{"formula": "Ca3Cu4Si2", "sg": "No. 12", "case": "(010) surface plane, t_film = 8.0 Å", "xc": "PBEsol", "near-Fermi-level density of states (DOS, window half-width ≈ 0.2 eV) [states/eV per atom]": 0.486}
{"formula": "SrCa2Au", "sg": "No. 62", "case": "(010) surface plane, t_film = 14.9 Å", "xc": "PBEsol", "near-Fermi-level density of states (DOS, window half-width ≈ 0.2 eV) [states/eV per atom]": 0.919}
{"formula": "RhCoCu2Al6", "sg": "No. 156", "case": "(11-20) surface plane, t_film = 6.1 Å", "xc": "HSE06", "near-Fermi-level density of states (DOS, window half-width ≈ 0.2 eV) [states/eV per atom]": 0.450}
{"formula": "BaZn2Sb2", "case": "(100) slab, thickness: approx. 13 Å, indexing: ordered cell, substitution: Cd for outermost Zn", "xc": "r2SCAN", "near-Fermi-level density of states (DOS, window half-width ≈ 0.2 eV) [states/eV per atom]": 0.420}
{"formula": "CaLaAuZn", "sg": "No. 216", "case": "(110) surface plane, t_film = 10.3 Å", "xc": "r2SCAN", "near-Fermi-level density of states (DOS, window half-width ≈ 0.2 eV) [states/eV per atom]": 0.785}
{"formula": "VAgAl2", "sg": "P4/mmm", "case": "(110) surface, 7.8 Å film", "xc": "r2SCAN", "near-Fermi-level density of states (DOS, window half-width ≈ 0.2 eV) [states/eV per atom]": 0.479}
{"formula": "MoRu4Al3", "sg": "No. 139", "case": "(100) surface plane, t_film = 8.5 Å", "xc": "r2SCAN", "near-Fermi-level density of states (DOS, window half-width ≈ 0.2 eV) [states/eV per atom]": 0.660}
{"formula": "Zr2PdGa", "sg": "P4/mmm", "xc": "r2SCAN", "near-Fermi-level density of states (DOS, window half-width ≈ 0.2 eV) [states/eV per atom]": 0.674}
{"formula": "Ru2Ir", "sg": "No. 164", "case": "(10-10) surface plane, t_film = 9.4 Å", "xc": "v2-sregTM", "near-Fermi-level density of states (DOS, window half-width ≈ 0.2 eV) [states/eV per atom]": 1.347}
{"formula": "B19 TiPt", "sg": "Pmma", "case": "(110) surface, 5.9 Å film", "xc": "r2SCAN", "near-Fermi-level density of states (DOS, window half-width ≈ 0.2 eV) [states/eV per atom]": 0.904}
{"formula": "SrCu4Ga4", "sg": "No. 87", "xc": "HSE06", "near-Fermi-level density of states (DOS, window half-width ≈ 0.2 eV) [states/eV per atom]": 0.149}
{"formula": "Hf2MnIn", "sg": "No. 123", "case": "(110) surface plane, t_film = 6.6 Å", "xc": "LDA", "near-Fermi-level density of states (DOS, window half-width ≈ 0.2 eV) [states/eV per atom]": 1.005}
{"formula": "Ca6PdBi2", "sg": "No. 189", "case": "(10-10) surface plane, t_film = 21.7 Å", "xc": "LDA", "near-Fermi-level density of states (DOS, window half-width ≈ 0.2 eV) [states/eV per atom]": 0.655}
{"formula": "Ti4CuZn", "sg": "No. 123", "case": "(110) surface plane, t_film = 6.2 Å", "xc": "HSE06", "near-Fermi-level density of states (DOS, window half-width ≈ 0.2 eV) [states/eV per atom]": 0.751}
{"formula": "TaO (tantalum monoxide)", "sg": "No. 221", "xc": "r2SCAN-L", "near-Fermi-level density of states (DOS, window half-width ≈ 0.2 eV) [states/eV per atom]": 0.288}
{"formula": "MAX-phase Ti2GaC", "case": "(10-10) surface plane, t_film = 10.5 Å", "xc": "HSEsol", "near-Fermi-level density of states (DOS, window half-width ≈ 0.2 eV) [states/eV per atom]": 0.357}
{"formula": "ZrAuIn", "sg": "No. 186", "case": "(11-20) surface plane, t_film = 11.4 Å", "xc": "HSE06", "near-Fermi-level density of states (DOS, window half-width ≈ 0.2 eV) [states/eV per atom]": 0.529}
{"formula": "SrPtCuAs2", "sg": "P4/nmm", "case": "(100) surface, 8.7 Å film", "xc": "PBEsol", "near-Fermi-level density of states (DOS, window half-width ≈ 0.2 eV) [states/eV per atom]": 0.379}
{"formula": "Mg3HfAu4", "sg": "No. 123", "case": "(110) surface plane, t_film = 11.4 Å", "xc": "HISS", "near-Fermi-level density of states (DOS, window half-width ≈ 0.2 eV) [states/eV per atom]": 0.373}
{"formula": "Sc2In2S", "sg": "R-3m", "case": "(11-20) surface, 8.7 Å film", "xc": "HSE06", "near-Fermi-level density of states (DOS, window half-width ≈ 0.2 eV) [states/eV per atom]": 0.531}
{"formula": "Pd6Al5", "sg": "No. 71", "case": "(001) surface plane, t_film = 6.4 Å", "xc": "r2SCAN", "remark": "doubtful", "near-Fermi-level density of states (DOS, window half-width ≈ 0.2 eV) [states/eV per atom]": 0.389}
{"formula": "Sn4SbP2", "sg": "R-3m", "case": "(10-11) surface, 7.0 Å film", "xc": "HSE06", "near-Fermi-level density of states (DOS, window half-width ≈ 0.2 eV) [states/eV per atom]": 0.245}
{"formula": "Co2Cu2Al", "sg": "No. 166", "case": "(10-11) surface plane, t_film = 8.8 Å", "xc": "r2SCAN", "near-Fermi-level density of states (DOS, window half-width ≈ 0.2 eV) [states/eV per atom]": 0.581, "spin polarisation in the vicinity of the Fermi level [%]": -42.21, "maximum spin magnetic moment on a single atom [μ_B]": 1.874}
{"formula": "V2NbTa2C5", "sg": "I4/mmm", "case": "(110) surface, 6.5 Å film", "xc": "optB88-vdW", "near-Fermi-level density of states (DOS, window half-width ≈ 0.2 eV) [states/eV per atom]": 0.502}